Relaxed structures from a DFT study of H2 adsorbed on Rh(211) precovered with 2.2 hfac per nm²

They can include metastable forms and reference structures, such as a clean host or a free molecule. Learned potentials proposed many of the starting structures, and made any amorphous part.

A slab (C20F24H6O8Rh120), relaxed in rev-vdW-DF2 with the first 60 atoms held:
178
Lattice="13.4753 0 0 -2.6951 13.2031 0 0 0 27.5" pbc="T T F"
Rh 6.738 0 6
Rh -0.27 1.32 6
Rh 6.199 2.641 6
Rh -0.808 3.961 6
Rh 5.66 5.281 6
Rh -1.347 6.601 6
Rh 5.121 7.922 6
Rh -1.887 9.242 6
Rh 4.582 10.562 6
Rh -2.426 11.883 6
Rh 2.156 0.44 6.778
Rh 8.624 1.76 6.778
Rh 1.617 3.081 6.778
Rh 8.085 4.401 6.778
Rh 1.078 5.721 6.778
Rh 7.546 7.042 6.778
Rh 0.539 8.362 6.778
Rh 7.007 9.682 6.778
Rh 0 11.002 6.778
Rh 6.468 12.323 6.778
Rh 11.05 0.88 7.556
Rh 4.043 2.2 7.556
Rh 10.511 3.521 7.556
Rh 3.504 4.841 7.556
Rh 9.972 6.161 7.556
Rh 2.965 7.482 7.556
Rh 9.433 8.802 7.556
Rh 2.426 10.122 7.556
Rh 8.894 11.443 7.556
Rh 1.887 12.763 7.556
Rh 0 0 8.334
Rh 6.468 1.32 8.334
Rh -0.539 2.641 8.334
Rh 5.929 3.961 8.334
Rh -1.078 5.281 8.334
Rh 5.39 6.601 8.334
Rh -1.617 7.922 8.334
Rh 4.851 9.242 8.334
Rh -2.156 10.562 8.334
Rh 4.312 11.883 8.334
Rh 8.894 0.44 9.112
Rh 1.887 1.76 9.112
Rh 8.355 3.081 9.112
Rh 1.347 4.401 9.112
Rh 7.816 5.721 9.112
Rh 0.808 7.042 9.112
Rh 7.277 8.362 9.112
Rh 0.27 9.682 9.112
Rh 6.738 11.002 9.112
Rh -0.269 12.323 9.112
Rh 4.312 0.88 9.89
Rh 10.78 2.2 9.89
Rh 3.773 3.521 9.89
Rh 10.241 4.841 9.89
Rh 3.234 6.161 9.89
Rh 9.702 7.482 9.89
Rh 2.695 8.802 9.89
Rh 9.163 10.122 9.89
Rh 2.156 11.443 9.89
Rh 8.624 12.763 9.89
Rh 12.108 6.591 10.649
Rh 5.103 7.918 10.639
Rh 11.564 9.237 10.643
Rh 4.562 10.56 10.648
Rh 11.031 11.887 10.649
Rh 4.02 13.197 10.648
Rh 13.189 1.32 10.66
Rh 6.181 2.64 10.651
Rh 12.641 3.953 10.669
Rh 5.64 5.272 10.65
Rh 2.141 0.448 11.428
Rh 8.608 1.762 11.401
Rh 1.601 3.063 11.432
Rh 8.074 4.401 11.414
Rh 1.062 5.708 11.393
Rh 7.523 7.03 11.413
Rh 0.511 8.357 11.396
Rh 6.995 9.678 11.384
Rh -0.03 11.004 11.406
Rh 6.446 12.325 11.392
Rh 11.055 0.889 12.228
Rh 4.049 2.18 12.216
Rh 3.515 4.843 12.225
Rh 9.965 6.149 12.201
Rh 2.968 7.481 12.176
Rh 9.438 8.81 12.215
Rh 2.425 10.115 12.205
Rh 8.897 11.451 12.181
Rh 1.893 12.742 12.23
Rh 10.522 3.522 12.279
Rh 0.011 0.005 13.014
Rh 6.472 1.319 12.996
Rh -0.535 2.643 13.025
Rh 5.938 3.958 13.009
Rh -1.075 5.288 13.026
Rh 5.39 6.611 12.985
Rh -1.611 7.919 13.005
Rh 4.871 9.245 12.997
Rh 11.306 10.561 13.002
Rh 4.325 11.877 13.024
Rh 8.851 0.438 13.686
Rh 8.322 3.053 13.69
Rh 1.35 4.445 13.691
Rh 7.765 5.729 13.742
Rh 0.782 7.039 13.681
Rh 7.284 8.386 13.678
Rh 0.223 9.671 13.691
Rh 6.707 10.995 13.671
Rh -0.293 12.294 13.689
Rh 1.869 1.76 13.783
Rh 9.712 7.491 14.428
Rh 4.371 0.834 14.463
Rh 10.715 2.177 14.494
Rh 3.727 3.518 14.498
Rh 3.23 6.19 14.457
Rh 2.678 8.78 14.459
Rh 9.105 10.138 14.461
Rh 2.132 11.388 14.454
Rh 8.573 12.74 14.489
Rh 10.142 4.846 14.574
O 1.769 1.94 15.825
O 7.144 5.688 15.769
F 0.697 4.453 16.243
O 3.852 6.915 16.229
C 2.516 2.921 16.291
C 3.606 8.215 16.282
O 9.401 10.718 16.348
O 4.061 0.484 16.449
O 9.915 7.19 16.382
F 5.977 8.508 16.422
C 9.256 12.035 16.401
F -1.861 12.401 16.428
C 4.666 1.637 16.477
O 10.464 1.824 16.55
F 6.821 2.71 16.533
C 9.266 4.823 16.52
C 10.242 5.915 16.512
C 2.219 8.663 16.535
H -1.161 9.795 16.527
O 2.028 11.062 16.508
C 7.904 12.614 16.493
F 6.785 0.522 16.629
C 3.929 2.887 16.562
H -1.09 9.045 16.558
F 4.767 10.326 16.558
C 7.872 5.235 16.661
H 7.149 11.848 16.714
F -0.942 6.444 16.895
H 1.574 7.84 16.863
C 4.798 9.003 16.857
C 6.112 1.632 16.987
C 10.295 0.708 17.081
F 13.031 0.851 17.101
H 4.364 3.719 17.121
C 1.672 3.943 17.053
H 9.554 3.961 17.131
C 1.871 9.96 17.076
C 10.462 12.712 17.063
C 11.49 5.73 17.378
F 11.85 4.435 17.482
F 2.374 4.981 17.549
F 1.052 3.336 18.085
F 5.937 5.218 18.081
C 7.279 5.302 18.094
F 4.791 8.897 18.208
F 6.116 1.699 18.339
F 10.576 12.274 18.339
C 9.716 0.717 18.516
C 1.267 10.051 18.5
F 11.237 6.184 18.629
F 7.627 6.497 18.623
F 0.302 10.978 18.568
F 6.118 12.93 18.679
F 9.126 1.887 18.805
F 7.766 4.33 18.884
F 0.76 8.866 18.9
F 10.724 0.517 19.395
F 2.254 10.398 19.36

A slab (C20F24H4O8Rh120), relaxed in rev-vdW-DF2 with the first 60 atoms held:
176
Lattice="13.4753 0 0 -2.6951 13.2031 0 0 0 27.5" pbc="T T F"
Rh 6.738 0 6
Rh -0.27 1.32 6
Rh 6.199 2.641 6
Rh -0.808 3.961 6
Rh 5.66 5.281 6
Rh -1.347 6.601 6
Rh 5.121 7.922 6
Rh -1.887 9.242 6
Rh 4.582 10.562 6
Rh -2.426 11.883 6
Rh 2.156 0.44 6.778
Rh 8.624 1.76 6.778
Rh 1.617 3.081 6.778
Rh 8.085 4.401 6.778
Rh 1.078 5.721 6.778
Rh 7.546 7.042 6.778
Rh 0.539 8.362 6.778
Rh 7.007 9.682 6.778
Rh 0 11.002 6.778
Rh 6.468 12.323 6.778
Rh 11.05 0.88 7.556
Rh 4.043 2.2 7.556
Rh 10.511 3.521 7.556
Rh 3.504 4.841 7.556
Rh 9.972 6.161 7.556
Rh 2.965 7.482 7.556
Rh 9.433 8.802 7.556
Rh 2.426 10.122 7.556
Rh 8.894 11.443 7.556
Rh 1.887 12.763 7.556
Rh 0 0 8.334
Rh 6.468 1.32 8.334
Rh -0.539 2.641 8.334
Rh 5.929 3.961 8.334
Rh -1.078 5.281 8.334
Rh 5.39 6.601 8.334
Rh -1.617 7.922 8.334
Rh 4.851 9.242 8.334
Rh -2.156 10.562 8.334
Rh 4.312 11.883 8.334
Rh 8.894 0.44 9.112
Rh 1.887 1.76 9.112
Rh 8.355 3.081 9.112
Rh 1.347 4.401 9.112
Rh 7.816 5.721 9.112
Rh 0.808 7.042 9.112
Rh 7.277 8.362 9.112
Rh 0.27 9.682 9.112
Rh 6.738 11.002 9.112
Rh -0.269 12.323 9.112
Rh 4.312 0.88 9.89
Rh 10.78 2.2 9.89
Rh 3.773 3.521 9.89
Rh 10.241 4.841 9.89
Rh 3.234 6.161 9.89
Rh 9.702 7.482 9.89
Rh 2.695 8.802 9.89
Rh 9.163 10.122 9.89
Rh 2.156 11.443 9.89
Rh 8.624 12.763 9.89
Rh 13.181 1.314 10.639
Rh 6.184 2.636 10.65
Rh 12.644 3.962 10.645
Rh 11.031 11.873 10.646
Rh 4.025 13.198 10.645
Rh 5.633 5.275 10.652
Rh 12.107 6.603 10.657
Rh 5.105 7.923 10.652
Rh 11.563 9.235 10.666
Rh 4.561 10.555 10.657
Rh 2.133 0.432 11.395
Rh 8.611 1.755 11.386
Rh 1.59 3.076 11.395
Rh 8.061 4.403 11.396
Rh 1.059 5.725 11.402
Rh 7.521 7.041 11.408
Rh 0.522 8.345 11.432
Rh 7.001 9.682 11.417
Rh -0.012 10.99 11.392
Rh 6.443 12.306 11.421
Rh 11.054 0.888 12.209
Rh 4.051 2.191 12.199
Rh 10.512 3.53 12.181
Rh 3.504 4.819 12.225
Rh 9.972 6.167 12.23
Rh 2.983 7.485 12.178
Rh 2.435 10.114 12.248
Rh 8.895 11.434 12.196
Rh 1.894 12.762 12.181
Rh 9.437 8.8 12.272
Rh 0.016 0.003 12.998
Rh 6.488 1.319 13.008
Rh 12.922 2.639 12.994
Rh 5.944 3.949 13.028
Rh -1.069 5.286 13.004
Rh 5.358 6.583 13.011
Rh -1.603 7.923 13.025
Rh 4.874 9.234 13.009
Rh -2.149 10.566 13.019
Rh 4.312 11.889 13.003
Rh 8.91 0.458 13.683
Rh 1.844 1.76 13.68
Rh 8.325 3.074 13.677
Rh 1.323 4.363 13.668
Rh 7.77 5.722 13.694
Rh 0.811 7.041 13.737
Rh 7.244 8.33 13.7
Rh 0.257 9.712 13.693
Rh -0.297 12.31 13.678
Rh 6.701 10.998 13.757
Rh 3.746 3.487 14.447
Rh 8.644 12.782 14.421
Rh 4.262 0.859 14.453
Rh 10.72 2.216 14.459
Rh 10.198 4.822 14.496
Rh 3.173 6.109 14.477
Rh 9.655 7.464 14.486
Rh 2.702 8.875 14.526
Rh 9.118 10.133 14.549
Rh 2.124 11.467 14.48
O 1.524 6.73 15.796
O 6.214 11.041 15.831
O 4.405 6.31 16.106
C 1.865 7.974 16.211
C 5.073 0.297 16.323
F -0.155 4.231 16.277
F -0.426 8.627 16.292
O 2.607 12.192 16.303
O 9.227 12.523 16.299
O 10.995 2.754 16.361
C 10.939 4.079 16.382
F 7.437 0.599 16.477
C 3.679 0.75 16.516
O 3.517 3.172 16.496
C 9.643 4.758 16.533
C 8.385 10.234 16.533
C 9.451 11.228 16.456
O 9.575 7.173 16.56
F -1.639 11.417 16.553
F 6.22 2.404 16.651
C 3.211 8.331 16.657
C 7.02 10.743 16.72
H 8.845 4.052 16.801
F 12.222 6.045 16.835
C 4.237 7.36 16.79
H 0.324 13.123 16.796
C 6.255 1.078 16.921
C 12.23 4.697 16.928
C 3.208 2.04 16.95
C 0.728 8.634 17
C 9.469 6.079 17.142
H 8.626 9.361 17.151
C 10.749 10.959 17.223
F 6.426 8.097 17.277
H 3.284 9.212 17.296
F 1.005 9.914 17.328
F 0.953 1.558 17.479
F 10.928 9.649 17.481
C 5.321 7.533 17.863
C 2.103 2.021 18.033
F 0.506 7.955 18.148
F 12.378 4.372 18.232
C 6.577 11.108 18.163
F 6.245 0.942 18.271
F 5.242 11.07 18.295
F 5.692 6.35 18.367
F 10.71 11.608 18.41
F 6.997 12.37 18.407
F 1.877 3.241 18.533
C 9.129 6.141 18.652
F 4.936 8.329 18.873
F 2.435 1.191 19.048
F 8.262 5.162 18.987
F 8.598 7.325 18.998
F 7.135 10.294 19.079
F 10.262 5.962 19.367
